Computed values

Q: What does r²SCAN+rVV10//rev-vdW-DF2 give for the reaction SiFI3* → SiI3* + F* on Si-terminated ZrSi2(021) (axes c < a < b) (remark: the same calculation in rev-vdW-DF2 missed its lab check; the path may rise further; only an estimate, as no saddle converged; further bonds break past the saddle; the top lies below the separated reactants or products)?
A: The Ea from the adsorbed reactant is -0.01 eV and the transition-state energy referenced to the vapour-phase reactant is -0.71 eV.

Task: estimate the RPBE result for Cr at the Σ17 (530)[001] symmetric tilt boundary in bcc Mo (0.87 nm² per solute atom) (remark: only its sign in r2SCAN was checked against measurements).
Answer: effect of solute on work of separation, per solute atom, Rice-Wang (positive = cohesion-enhancing, negative = embrittling), ground-state solute site on either fracture surface 0.00 eV

Q: What does DFT (r2SCAN) give for the 20 O atoms (those within 4 Å of the defect) at an O vacancy with one H 2.4 Å away (charge -1; as H on metal; the missing O was bonded to 3 Ga; the metals nearest to the vacant site are Ga at 1.4 Å, Zn at 2.0 Å, Ga at 2.3 Å, Zn at 3.0 Å and Ga at 3.2 Å) in a-InGaZnO (In:Ga:Zn = 1:2:1) (remark: not checked against measurements; a learned potential made the glass; metals trap two of the electrons, and in HSE06 such forms are almost never as stable as charge +1; without the cell's charged background, about 0.2 eV higher per unit of positive charge)?
A: The mean initial-state O 1s core-level shift (CLS) in binding energy vs. the same atoms without the defect is 0.02 eV.

Task: estimate the rev-vdW-DF2//r²SCAN+rVV10 result for the reaction HCl(g) → HCl(surface, split or whole) on hydroxylated bixbyite Y2O3(111) (3.1 bridging OH/nm²) after adsorption of 4.1 HCl/nm² (in-plane supercell area: 1.94 nm2) (remark: not checked against measurements; a rebuilt layer, which a real surface needn't reach).
Answer: average ΔE of reaction over the coverage range from zero to the present coverage -1.93 eV and coverage-averaged reaction energy, 3.1 nm⁻² → this coverage -1.22 eV

Q: What does RPBE give for an O vacancy near the interface of amorphous Al2O3 on SnO(001) (1.7 Å into the amorphous Al2O3 from interface 1, total charge 0, reaction: the O vacancy + H2 → 2 H on its cations) (remark: one path at one site in one model; not checked against measurements)?
A: The forward barrier height is 0.74 eV, the Ea,rev is 1.36 eV and the energy of reaction (final minus initial state) is -0.62 eV.

Task: estimate the ωB97M-V/SMD//B3LYP-D4 result for the second reaction intermediate for hydrolysing the Si–O bond of SiF3–OSiH3 (a cluster representing SiO2) under acid conditions with H3O⁺ in water (6 further explicit waters, etchant at 1 mol/L, associative path; at this point: adduct).
Answer: Wiberg bond order (WBO) of the silicon–oxygen bond to the leaving group 0.65, IAO-derived charge of the silicon center 2.01 e and IAO charge on the leaving O -1.00 e

Task: estimate the DFT (PBEsol) result for ZnO (wurtzite), Sc content 8.33% of cation sites, compensating cation vacancies 4.17% of cation sites (zero stress, one Zn42Sc4O48 special quasirandom structure (SQS), single-domain) (remark: not checked against measurements; functionals disagree widely).
Answer: e33 3.15 C/m²

Task: estimate the LAK on r²SCAN geometries result for bulk GaP (F-43m) in which 3.12% of the gallium sites are occupied by tin (impurity density 7.7×10²⁰ cm⁻³) (periodic dopants in the neutral charge state, lattice vectors of the r2SCAN-relaxed undoped host, spin-orbit effects omitted) (remark: not checked against measurements).
Answer: number of delocalised electrons contributed per dopant 1

Task: estimate the DFT (r2SCAN) result for a F_i center in TiTaN2 (space group I4_1/amd) (p(HF) = p(H2) = 1 bar, assuming no compound formation) (remark: not checked against measurements; the real crystal is probably full of vacancies, unlike this ideal one).
Answer: log10 of the equilibrium concentration of dissolved F in atoms per host atom at 100 °C -56.9, log10 of the equilibrium concentration of dissolved F in atoms per host atom at 400 °C -33.5 and log10 of the equilibrium concentration of dissolved F in atoms per host atom at 800 °C -22.6

Q: What does hybrid DFT (HSE06) give for Cl on O's site next to Y on Zr's site in monoclinic ZrO2 (space group P21/c) (charge +1, spin 1/2, on the O site with 3 Zr at a mean 2.09 Å, about C1 symmetry, nucleus: Zr with 6 O at 2.02 to 2.30 Å and 1 Cl at 2.47 Å, 2.3 Å from the atom with the most spin) (remark: this charge is never the stable one; the isotropic part is numerically unsure by about 3 MHz; the isotropic part lacks core polarization)?
A: The smallest-magnitude principal value of the ⁹¹Zr hyperfine tensor is 7.11 MHz, the A(⁹¹Zr) principal value (middle in magnitude) is 8.01 MHz and the zirconium-91 principal hyperfine coupling (largest in magnitude) is 8.47 MHz.

Task: estimate the r²SCAN+rVV10 result for Ruddlesden-Popper Ba4Hf3O10 ((001) film at +2% biaxial strain, space group I4/mmm) (remark: not checked against measurements; functionals give different space groups).
Answer: O-projected weight of the valence band edge 0.99, Hf weight at the conduction band minimum (CBM) 0.88 and Ba weight at the conduction band minimum (CBM) 0.08

Task: estimate the DFT (PBEsol) result for a 2D In2O3 monolayer of the α-In2Se3 structure type (polar starting point (bottom metal in tetrahedra, top metal in octahedra), relaxed) (remark: not checked against measurements; another form is lower than the polar one).
Answer: lattice constant 3.379 Å, distance between the top and bottom atomic planes 4.85 Å, out-of-plane offset of the central anion from the metals' mean height, positive upward 0.343 Å, 2D polarization Pz (+z upward, normal to the layers) -19.74 pC/m and electrostatic potential difference (top vacuum minus bottom vacuum) -2.229 V

Task: estimate the r²SCAN on HSE06 geometries result for Zn on Ga's site next to Zn on Ga's site in beta-Ga2O3 (space group C2/m) (charge -1, spin 1/2, on the Ga site with 4 O at a mean 1.84 Å and the Ga site with 4 O at a mean 1.84 Å, about Cs symmetry, nucleus: Ga with 6 O at 1.93 to 2.08 Å, 1.97 Å from the atom with the most spin).
Answer: e²qQ/h for ⁶⁹Ga 11.5 MHz and Voronoi spin population of the atom -0.006 electrons

Q: What does r²SCAN+rVV10 give for isolated Ca atom on defective free-standing ML 1T-SnS2 (one V_S, upper S sublayer) (adsorbed from above) (remark: this method missed its lab check)?
A: The atom height above the monolayer mid-plane is 2.56 Å.

Task: estimate the HSE06 ΔSCF on r²SCAN geometries result for B on Al's site next to Si on Al's site in wurtzite AlN (space group P63mc) (charge -1, atom: N with 1 Si at 1.68 Å and 2 Al at 1.84 to 1.85 Å, 1.7 Å from the defect) (remark: such values missed their lab check).
Answer: ΔEB(N 1s) relative to the perfect crystal -1.20 eV

Task: estimate the RPBE result for nickel substituted for scandium at the coincidence-site-lattice (CSL) interface of Al3Sc(111) and Ti(0001) (1 solute per 0.87 nm², 1:4 surface unit cell match, twist angle 0°, Ti strain -1.6% and -1.6%) (remark: the same calculation in r2SCAN missed its lab check; an idealized interface, with no sites tried inside the Ti; the conductor would break within itself first).
Answer: Rice-Wang ΔW_sep per solute, solute retained on the cleaved Ti surface (< 0 embrittling) 1.47 eV

Task: estimate the PBE0-D3(BJ)/SMD//B3LYP-D4 result for the reaction in which H2O2 in water oxidizes the germanium–silicon bond of the SiGe model cluster Ge(SiH3)2(OH)-SiH3 (explicit solvation by 3 extra waters, 1 molar etchant, oxidation in more than one elementary step) (remark: this method missed its lab check; no saddle was found, so a constrained structure stands in for it).
Answer: ΔG(separated reactants → Ge-Si cleavage TS3) at 25 °C 66.9 kJ mol⁻¹

Q: What does rev-vdW-DF2 give for outward diffusion of P at the Ru(10-11) surface (1.5 P atoms/nm², from its most stable site 2.15 to 4.3 Å deep to that on the surface) (remark: not checked against measurements; metastable, as a structure with a displaced host atom lies over 1 eV lower; the saddle leads to a state with a displaced host atom; not the effective barrier, as the route passes a lower minimum that would trap the atom)?
A: The energy of the saddle point relative to the starting site, without zero-point energy is 0.10 eV.

Q: What does r²SCAN+rVV10//rev-vdW-DF2 give for solid Ho(C5H4SiMe3)3 (C5H4SiMe3 has SMILES C[Si](C)(C)c1cc[cH-]c1) (molecular solid, Pbca (No. 61), 8 formula units per unit cell) (remark: the same calculation in rev-vdW-DF2 missed its lab check on differences between like compounds)?
A: The vibrationless sublimation energy Δ_subE at 0 K is 154.9 kJ mol⁻¹ and the subl. enthalpy (298 K, ΔE_static − 2RT approximation) is 149.9 kJ mol⁻¹.

Q: What does RPBE//r²SCAN+rVV10 give for the reaction H2S → SH* + H* (dissociative adsorption) on bare GaN film surface, (10-10) orientation (0.99 nm² simulation cell) (remark: not checked against measurements)?
A: The ΔE_rxn from the separated reactants to the product is -2.19 eV.

Q: What does DFT (r2SCAN) give for a Pt_In center in ordered In0.125Al0.875N (space group Cm) (alloy with an ordered atomic arrangement) (remark: the spin is unsure)?
A: The Pt local moment for q = +2 (PAW sphere) is 0.42 μB, the Pt local moment for q = 0 (PAW sphere) is 1.36 μB, the Pt local moment for q = -1 (PAW sphere) is 0.93 μB and the Pt local moment for q = -2 (PAW sphere) is 0.47 μB.

Task: estimate the PBEsol on HSE06 geometries result for a Si vacancy (charge -2; 8.9 Å into the Si0.75Ge0.25 from the interface; nearest its centre are Si at 1.2 Å, Si at 2.1 Å and Si at 2.1 Å) in a stack of SiO2 on Si0.75Ge0.25(001) strained to Si (remark: atoms' shifts narrowly missed their lab check; one small model of the interface; the alloy is an ordered stand-in).
Answer: initial-state contribution to the defect-induced Ge 2p binding-energy shift of an atom 3.9 Å from the defect's center -0.60 eV and initial-state contribution to the defect-induced Si 2p binding-energy shift of an atom 4.4 Å from the defect's center -0.44 eV

Q: What does r²SCAN-D4//ωB97X-D3(BJ) give for dissociative electron attachment to gas-phase Fe(OAc)3 forming OAc⁻ and Fe(OAc)2 (remark: not checked against measurements)?
A: The minimum energy thermochemically required for the reaction at 0 K is 0.30 eV.

Task: estimate the transition-state theory on rev-vdW-DF2//r²SCAN+rVV10 result for the reaction PH2C(CH3)3(g) → PHC(CH3)3* + H* (dissociative adsorption; PHC(CH3)3 goes to the Ga atom and H to the As atom) at two bonded surface atoms (bare Ga and bare As) on adsorbate-free GaAs(110) (1.35 nm² simulation cell) (remark: r2SCAN+rVV10 missed its lab check on barriers).
Answer: log₁₀ of the first-order rate constant for reaction from the adsorbed state, in s⁻¹, at 400 °C 3.0, log₁₀ of the first-order rate constant for reaction from the adsorbed state, in s⁻¹, at 550 °C 4.9 and log₁₀ of the first-order rate constant for reaction from the adsorbed state, in s⁻¹, at 700 °C 6.1